DFT results

compound, symmetry, case, method, remark, result
Al(CH3)BrCl* → AlBrCl* + CH3* on Al-terminated Al3Ta(110), -, -, harmonic transition-state theory on rev-vdW-DF2, this method missed its lab check on barriers; the saddle has no imaginary mode on a rigid slab, "log10 of the forward rate constant in s⁻¹ (200 °C) 4.2; log10 of the forward rate constant in s⁻¹ (300 °C) 5.6; log10 of the forward rate constant in s⁻¹ (400 °C) 6.6; log10 of the backward rate constant in s⁻¹ (300 °C, per site at unit coverages) 10.2; log10 of the reaction probability per collision from the gas (300 °C) 0.0"
SiF2 on W(110), -, -, optB88-vdW//rev-vdW-DF2, the same calculation in rev-vdW-DF2 missed its lab check, "adsorption energy (negative if bound) -2.41 eV; formation energy (against HF(g), SiH4(g) and H2(g)) -3.61 eV"
wurtzite AlN with 8.33% Zn and 8.33% Si on the cation sublattice, -, "(0001) film at -3% biaxial strain, one quasi-random Al40Zn4Si4N48 cell, lowest unconstrained path found for polarization reversal in 48 formula units", r2SCAN meta-GGA, not checked against measurements, switching barrier 92.6 meV per formula unit
amorphous InGaZnO4, -, "Ga atom (neighbours O at 1.85, 1.85 and 1.85 Å; H at 1.65 Å; nearest metal Zn at 3.03 Å; 1.65 Å from the defect) at an O vacancy holding one H (charge +1; as H on metal; the missing O was bonded to 2 Ga and 1 Zn; nearest metals Ga at 1.8 Å, Zn at 1.8 Å, Ga at 2.9 Å, Zn at 3.8 Å and Ga at 3.9 Å)", HSE06 on r2SCAN geometries, such values missed their lab check; a learned potential made the glass, quadrupole coupling C_Q of ⁷¹Ga 16.3 MHz; field-gradient asymmetry η 0.71
AuCu3-type In3Sc, Pm-3m, r2SCAN structure, HSE06 hybrid DFT, -, product ρλ of resistivity and mean free path (constant mean free path) 11.0 ×10⁻¹⁶ Ω m²
hydroxylated α-cristobalite SiO2(101) (4.9 single silanols/nm²), -, "reaction O-H* + MoCl5 → O-MoCl4* + HCl, 1.63 nm² cell", optB88-vdW//r2SCAN+rVV10, not checked against measurements, reaction energy (from the separated reactants to the adsorbed products) -1.07 eV; reaction energy (from the separated reactants to the separated products) -0.62 eV; desorption energy of the gaseous product 0.45 eV
"Ge- and Ti-codoped o-Hf0.5Zr0.5O2 (Pca2₁), Ge at 6.25% and Ti at 6.25% of the cation sublattice", -, "stress-free, one quasi-random Hf14Zr14Ge2Ti2O64 cell, single domain, axis 1 the long one and 3 along the polarization as counted from fluorite", DFT-LDA, not checked against measurements; functionals disagree widely, "piezoelectric constant d33,f of a clamped film (along c) -5.73 pm/V"
the gas-phase reaction Zr(NH2)3(NMe2) → Zr(NH2)2(NMe2) + NH2, -, -, a collision-limit estimate on ωB97M-V//PBE0-D3(BJ), not checked against measurements, log10 of an upper bound on the high-pressure rate constant in s⁻¹ (200 °C) -28.0; log10 of an upper bound on the high-pressure rate constant in s⁻¹ (300 °C) -20.1; log10 of an upper bound on the high-pressure rate constant in s⁻¹ (400 °C) -14.5
pseudomorphic V overlayer on Au(100), -, -, RPBE, the same calculation in r2SCAN+rVV10 missed its lab check on wetting, "energy per atom to add monolayer 1 from the unstrained bulk metal (negative if it wets) 1.07 eV; change in surface energy from the first monolayer, against the bulk metal 1.94 J/m²; binding energy per atom of the first monolayer against free atoms (positive if bound) 3.76 eV; energy per atom to bury the first monolayer under the substrate's top layer -1.15 eV"
the gas-phase reaction SiH(CH3)3 → Si(CH3)3 + H, -, -, ωB97M(2)//PBE0-D3(BJ), not checked against measurements, reaction enthalpy at 298 K 397.2 kJ/mol
single gas-phase pair of neutral Al and Tc atoms, -, "lowest electronic state found, spin-unrestricted", scalar-relativistic PBE0, unlike r2SCAN's, net number of unpaired spins (0.35 Å apart) 0.00; net number of unpaired spins (1.5 Å apart) 2; net number of unpaired spins (1.6 Å apart) 2
wurtzite GaN with Mg on 8.33% of the cation sites and Ti on 8.33% of the cation sites, -, "(0001) film at +2% biaxial strain, one quasi-random Ga40Mg4Ti4N48 cell", r2SCAN+rVV10, -, mean Born effective charge of Ga (perpendicular to c) 2.70 e; mean Born effective charge of Ga (along c) 2.82 e; mean Born effective charge of Mg (perpendicular to c) 1.87 e; mean Born effective charge of Mg (along c) 2.16 e; mean Born effective charge of Ti (perpendicular to c) 3.47 e; mean Born effective charge of Ti (along c) 3.99 e
2H-WS2, P63/mmc, "Pd on W's site, with the pure elements as reservoirs", r2SCAN+rVV10 with HSE06 band edges, not checked against measurements, formation energy with Fermi level in mid gap 4.88 eV; most stable charge with Fermi level in mid gap -1 e
HF2⁻-mediated Si–O bond scission in the SiO2 model cluster Si(OSiH3)2(OH)-OH in water, -, "3 further explicit waters, etchant at 1 mol/L, associative path", ωB97M-V/SMD//B3LYP-D4, this method missed its lab check, electronic energy of the reactant complex relative to the separated reactants -57.4 kJ/mol; electronic energy of the first transition state relative to the separated reactants (Si-F forms) -26.3 kJ/mol; electronic energy of the first intermediate relative to the separated reactants (adduct) -50.3 kJ/mol; electronic energy of the second transition state relative to the separated reactants (2 H transfers) -28.6 kJ/mol; electronic energy of the second intermediate relative to the separated reactants (adduct) -50.3 kJ/mol; electronic energy of the third transition state relative to the separated reactants (Si-O breaks) -47.6 kJ/mol
4H-SiC, P6_3mc, "substitutional Mo on the Si site (Mo_Si), 4H polytype, quasi-cubic (k) Si site, neutral, 2 unpaired electrons", HSE06 hybrid DFT, "from a small supercell, whose images affect the defect strongly", distance from Mo to C (the 3 nearest C) 2.01 Å; stretching force constant between Mo and C (the 3 nearest C) 13.3 eV/Å²; distance from Mo to C (the 4th nearest C) 2.06 Å; stretching force constant between Mo and C (the 4th nearest C) 10.4 eV/Å²
Cu, Fm-3m, "substitutional-interstitial Ti-N pair (Ti on the Cu site), 108-site supercell, 4.09 Å apart, sharing 1 host neighbour, N beside 6 Cu", PBEsol on rescaled r2SCAN geometries, not checked against measurements; may not be converged with the k-mesh, binding energy (positive if they attract) 0.009 eV
2H-WSe2, P6_3/mmc, substitutional Au on the W site (Au_W), r2SCAN+rVV10, this charge state isn't settled, Bader charge of the Au atom (defect charge -1) 0.05 e; Bader charge of the Au atom (defect charge -2) 0.04 e
brookite TiO2 with 3 Te for Ti in 8 formula units, -, "one quasi-random cell, stress-free", HSE06 on r2SCAN+rVV10 geometries, the same calculation in r2SCAN+rVV10 missed its lab check; these methods wrongly put other TiO2 phases below rutile; the brookite cell's phonons weren't tested, energy relative to the rutile phase -133.8 meV per formula unit
ZnO (zinc oxide), -, "Sn–vacancy defect pair (Sn_Zn–V_O), charge +2, atom: Zn with 3 O at 1.90 to 1.92 Å, 2.2 Å from the defect", HSE06 ΔSCF on r2SCAN geometries, "such values missed their lab check, which had only other elements", core-level Zn 2p binding-energy shift (relative to the perfect crystal) 1.50 eV
scandium-doped wurtzite GaN (25% of cation sites) with dopants filling consecutive basal planes in turn, -, "stress-free, Ga36Sc12N48 cell, single domain", r2SCAN+rVV10, not checked against measurements, "piezoelectric constant e33 0.82 C/m²; piezoelectric constant e31 -0.34 C/m²; piezoelectric constant e15 -0.42 C/m²; piezoelectric constant e31,f of a clamped film -0.62 C/m²"
ferroelectric orthorhombic HfO2, -, "hafnium–oxygen divacancy (V_Hf–V_O), charge -3, spin 1/2, on the O site with 3 Hf at a mean 2.10 Å, about C1 symmetry, nucleus: O with 4 Hf at 2.11 to 2.30 Å, 2.22 Å from the atom with the most spin", PBEsol on HSE06 geometries, the electron may be partly the host's own, isotropic ¹⁷O hyperfine coupling a -18.4 MHz; axial ¹⁷O hyperfine coupling b (A∥ = a + 2b) -4.98 MHz; quadrupole coupling eQVzz/h of ¹⁷O -1.18 MHz; net spin on the atom (in its Voronoi cell) 0.080 electrons
"P-doped silica glass (PSG, atomic P/Si = 1/8, Si32P4O74 supercell)", -, "reaction Si-O + HBr → Si-Br + H-O of one molecule with one Si-O bond, at one 1.61 Å bond picked as typical, with the attacked Si bonded to 4 O, and the leaving O to 2 Si at an angle of 162° to the bond, in the product", r2SCAN+rVV10, the glass is a bond-switching model; the attacked bond doesn't fully break, distance from the attacked Si to the leaving O 1.92 Å; distance from the attacked Si to the molecule's Br 2.39 Å; distance from the molecule's Br to the transferred H 3.83 Å; distance from the leaving O to the transferred H 0.99 Å
gas-phase protolysis Ru(CH3)Cp(CO)2 + HCl → RuCpCl(CO)2 + CH4, -, -, transition-state theory with Eckart tunneling on ωB97M-V//ωB97X-D3(BJ), this method missed its lab check on rates; one step's saddle wasn't found in DFT, "log10 of the rate constant in cm³ molecule⁻¹ s⁻¹ (100 °C, high-pressure limit) -24.6; log10 of the rate constant in cm³ molecule⁻¹ s⁻¹ (200 °C, high-pressure limit) -22.2; log10 of the rate constant in cm³ molecule⁻¹ s⁻¹ (300 °C, high-pressure limit) -20.6; log10 of the rate constant in cm³ molecule⁻¹ s⁻¹ (400 °C, high-pressure limit) -19.4"
wurtzite Ga0.75Sc0.25N with Gd on 2.08% of the cation sites, -, "stress-free, one quasi-random Ga35Sc12GdN48 cell, uniform polarization reversal through the layered hexagonal structure", r2SCAN meta-GGA, not checked against measurements, "switching barrier 271.9 meV per formula unit; energy of the reversed state relative to the start, with the dopants left in place 5.0 meV per formula unit"
In-Ga-O in the amorphous phase (In:Ga at. ratio 1:2), -, "Ga atom (bonded to 4 O; to 5 O without the defect; 2.62 Å from the defect) at interstitial H (charge -1; as a hydroxyl; nearest metals Ga at 2.3 Å, Ga at 2.6 Å, Ga at 2.7 Å, In at 2.8 Å and Ga at 3.1 Å)", r2SCAN meta-GGA, "not checked against measurements; a learned potential made the glass; metals trap two of the electrons, and in HSE06 such forms are almost never as stable as charge +1; includes a lasting rearrangement of the glass; without the cell's charged background, about 0.2 eV higher per unit of positive charge; with the core hole its sign may differ", initial-state Ga 1s binding-energy shift (relative to its element's mean in the defect-free film) 0.30 eV; initial-state Ga 1s binding-energy shift (relative to the same atom without the defect) 0.55 eV
tungsten occupying an interior nitrogen site in suspended monolayer WSi2N4, -, -, dielectric-dependent range-separated hybrid r2SCAN, -, most stable charge with Fermi level in mid gap 0.00 e; highest stable charge 1 e; lowest stable charge -1 e
the gas-phase reaction Ca(dmap)2 → Ca(dmap) + dmap, -, dmap: 1-dimethylamino-2-propoxo, CCSD(T)//PBE0-D3(BJ), not checked against measurements, bond dissociation enthalpy at 298 K 477.2 kJ/mol
O3* on hexagonal La2O3(0001) hydroxylated to 10.0 OH per nm², -, "coverage 0.83 per nm², intact", r2SCAN+rVV10, "one of several forms of this termination; the surface is metastable, as it has a lower form", net Bader charge on the adsorbate -0.88 e; vacuum level shift on adsorption 0.64 eV; magnitude of the adsorbate's Hirshfeld spin moment 0.96 μB
wurtzite ZnO alloyed with Mg at 66.7% of the cation sites, -, "(0001) film at +1% biaxial strain, one quasi-random Mg32Zn16O48 cell, single domain", DFT (PBEsol), the same calculation in r2SCAN+rVV10 missed its lab check, "piezoelectric constant d33,f of a clamped film (along its normal) 14.43 pm/V"
Pd4 cluster adsorbed on the bare TiN(111) surface with Ti termination, -, "lowest form found, unreacted with the surface", DFT (PBEsol), "the same calculation in r2SCAN+rVV10 missed its lab check; includes a change of the slab's own moment; a larger cell may hold a lower, longer shape; the slab's magnetism may be an artefact", energy per atom relative to the bulk metal -0.77 eV; binding energy per atom against free atoms (positive if bound) 5.21 eV; energy to split into adsorbed clusters of 2 and 2 atoms 0.37 eV
free-standing (001)-cut membrane of rutile-structured TiO2 (P42/mnm) comprising 10 cationic layers, -, "2×2 cell, with 2 × (O replaced by 2 F) on each face per 84 Å² cell", r2SCAN+rVV10, not checked against measurements, "spacing between cation layers 1 and 2 (counted from the surface, mean of both faces) 1.044 Å; spacing between cation layers 2 and 3 (counted from the surface, mean of both faces) 1.859 Å; spacing between cation layers 3 and 4 (counted from the surface, mean of both faces) 1.181 Å; spacing between cation layers 4 and 5 (counted from the surface, mean of both faces) 1.762 Å; spacing between cation layers 5 and 6 (counted from the surface, mean of both faces) 1.215 Å"
bond scission in a free SiH3(NC4H8) molecule to form SiH3 and NC4H8, -, ligand: pyrrolidino, CCSD(T)//ωB97X-D3(BJ), not checked against measurements, bond dissociation energy at 0 K 3.80 eV